crystal	symmetry	theory	formation energy from the elements [eV per atom]
orthorhombic ordered InAs0.25Sb0.75	Amm2, #38	MS-PBEl	-0.13
rhombohedral Mg2AuCu3	R-3m, #166	SevenNet-0 (machine-learned potential)	-0.25
hexagonal SrRh3Sn2	P6mm, #183	HSE	-0.75
hexagonal TiVWN3	P-6, #174	RPA@r²SCAN	-1.10